With PBEsol ΔSCF on r2SCAN+rVV10 geometries, we obtain for an O atom (in C6H21HfN3O4Ta; bonded to H and Ta; donating an H bond to O; one of 3 alike) of the adsorbed product of the step Ta-O-H* + Hf(NMe2)4 → Ta-O-Hf(NMe2)3* + HNMe2 (earlier: TaCl5 binds at O-H and loses Cl as HCl, then H2O replaces the grafted group's Cl with OH, releasing HCl (four times)) on (101) face of alpha-cristobalite SiO2 carrying 4.9 hydroxyls per square nanometre as single silanols (adsorbed at an areal density of 0.61/nm²) (remark: not checked against measurements; the product may have lower forms) an O 1s binding energy shift relative to O bonded to 2 H in gas-phase H2O of -3.16 eV. Calculations on an ordered monolayer of the thiol C4H10S (R-SH → RS* + H*, R = butyl, H* on a surface anion) on clean monoclinic HfO2(001) (molecules packed at 2.53 per nm², 2 to a cell) with rev-vdW-DF2 (remark: this kind of calculation missed its lab check; such changes were mostly too negative) yield a work function shift relative to the uncoated surface, from the vacuum potential step in the absence of band bending of -1.04 eV. With optB88-vdW//r2SCAN+rVV10, we obtain for the reaction Mo(NtBu)2(NMe2)2 → Mo(NtBu)2(NMe2)* + NMe2* (Mo(NtBu)2(NMe2)2 = bis(tert-butylimido)bis(dimethylamido)molybdenum) at a full inhibitor layer of 3-hexyne (bound by hexyne → C6H9* + ½ H2; 2.8 per nm²), less one molecule per cell, on clean TiN (100) facet (1.78 nm² supercell) (remark: not checked against measurements; from a constrained structure, not a true saddle) a transition-state energy relative to the separated reactants of 0.26 eV, an activation barrier from the adsorbed state of 1.58 eV and a transition-state destabilization by the inhibitor (positive if raised), inhibited minus uninhibited surface at their respective best sites of 2.88 eV. With PBE0-D3(BJ)/SMD//B3LYP-D4, we obtain for the aqueous oxidation of the Ge-Si bond of GeHF2-SiH3 (a cluster model of SiGe) by H2O2 (3 further explicit waters, etchant at 1 mol/L, an alternative to the lowest path found, multistep oxidation) (remark: this method missed its lab check; rough, as a constrained structure stands in for a saddle; ωB97M-V's barriers for Ge and SiGe are far above those from measured etch rates) an effective activation Gibbs energy at 25 °C (maximum rise above the lowest preceding minimum, reactants included) of 86.8 kJ mol⁻¹. Calculations on the reaction SiCl4* → SiCl3* + Cl* on Ru(0001) with RPBE//rev-vdW-DF2 (remark: not checked against measurements) yield a reaction energy relative to isolated adsorbed species, without coadsorbate interactions of -2.21 eV. With DFT (r2SCAN), we obtain for an O–Si defect pair (O(i)–Si(Ga)) in ZnGaInO4 (space group P2/m) (Ga and Zn ordered in rows, charge -1, C1 symmetry, local vibrational mode: the 2nd highest of 4) a normalized kinetic energy distribution (KED) weight in the mode for a neighboring O atom 1.66 Å away from the defect's Si of 0.34, a fractional contribution of the defect's silicon atom to the kinetic energy of the mode of 0.30, a normalized kinetic energy distribution (KED) weight in the mode for a neighboring O atom 1.70 Å away from the defect's Si of 0.19 and a fractional contribution of the defect's oxygen atom to the kinetic energy of the mode of 0.11. With HSE06 ΔSCF on r2SCAN geometries, we obtain for a Zn atom (neighbours O at 1.99, 2.00 and 2.02 Å; H at 1.57 Å; nearest metal In at 3.06 Å; 1.57 Å from the defect) at interstitial H (charge -1; as H on metal; nearest metals Zn at 1.6 Å, In at 2.1 Å, In at 2.9 Å, In at 3.0 Å and In at 3.1 Å) in a-In–Ga–Zn–O with cation ratio In:Ga:Zn = 4:2:3 (remark: not checked against measurements; a learned potential made the glass; usually not the lowest form at this charge; without the cell's charged background, about 0.2 eV higher per unit of positive charge) a Zn 2p chemical shift in binding energy, referenced to the average of all Zn sites in the defect-free film of 0.07 eV. Calculations on the gas-phase reaction AlHCl2 → AlCl2 + H with r2SCAN-D4//PBE0-D3(BJ) (remark: not checked against measurements) yield a bond dissociation enthalpy at 298 K of 334.4 kJ mol⁻¹. With rev-vdW-DF2, we obtain for dissociation of adsorbed cyclo[CH2CH2CH2CHCH] into cyclo[CH2CH2CHCHCH]* and H* on Rh(211) (remark: not checked against measurements) a reaction energy relative to isolated adsorbed species, without coadsorbate interactions of -0.38 eV. With RPBE ΔSCF on r2SCAN+rVV10 geometries, we obtain for a Cl atom (bonded to W; Cl-W 2.31 Å) of intact adsorbed WCl5 on O-covered Ir(111) (0.25 ML, fcc sites, 2×2) (adsorbed at an areal density of 0.98/nm²) (remark: not checked against measurements; a bond of the surface opens) a Cl 2p3/2 binding energy shift relative to Cl bonded to H in gas-phase HCl (work function of the adsorbate-free surface added) of -4.04 eV. With scalar-relativistic r2SCAN, we obtain for the Cl–Pd pair (neutral atoms, isolated) (lowest-energy spin-unrestricted solution found) a ⟨S**2⟩ at r = 2 Å of 0.75. With RPBE//rev-vdW-DF2, we obtain for the reaction SiI2CH3* → SiICH3* + I* on Si-terminated C54-TiSi2(111) a transition-state energy relative to the adsorbed reactant of 0.06 eV. With harmonic transition-state theory on RPBE//rev-vdW-DF2, we obtain for the reaction CH3C(CH)(CH3)N* → CH3C(CH)CH3* + N* on Si-terminated hexagonal MoSi2(10-11) a lg(k_fwd/s⁻¹) at 200 °C of 6.0, a lg(k_fwd/s⁻¹) at 300 °C of 7.4, a lg(k_fwd/s⁻¹) at 400 °C of 8.4 and a log10 kb (s⁻¹ per site, unit coverages) at 300 °C of 7.6. Calculations on a Ga atom (bonded to 4 O; 1.64 Å from the defect) at an O vacancy (charge +2; the missing O was bonded to 3 In and 1 Ga; nearest metals Ga at 1.6 Å, In at 2.1 Å, In at 2.5 Å, In at 2.8 Å and In at 3.3 Å) in a-In–Ga–Zn–O with cation ratio In:Ga:Zn = 4:1:1 with LAK on r2SCAN geometries (remark: such values missed their lab check; a learned potential made the glass) yield a ⁷¹Ga quadrupolar coupling constant C_Q of 27.9 MHz. Calculations on C on O's site next to a vacancy of O in bixbyite In2O3 (space group Ia-3) (charge +1, spin 1/2, about C1 symmetry, nucleus: C with 4 In at 2.11 to 2.45 Å, part of the defect and with the most spin) with r2SCAN on HSE06 geometries (remark: this charge is never the stable one; in a test radical the isotropic part was over 25% off the all-electron value) yield an isotropic ¹³C hyperfine coupling constant of 139 MHz and a ¹³C anisotropic hyperfine parameter b (A∥ = a + 2b) of 61.0 MHz. With HSE06 on r2SCAN+rVV10 geometries, we obtain for P21/c monoclinic HfO2 with 6.25% La and 6.25% Gd cation-site substitution and 3.12% compensating O-site vacancies (σ = 0, single SQS configuration, Hf28La2Gd2O62) (remark: not checked against measurements; 4f levels left out) a shift of the highest occupied level from its position in the polar Pca2_1 phase, using anion alignment of 0.01 eV and a ΔEC relative to the polar Pca21 phase (aligned at the anions) of -0.47 eV.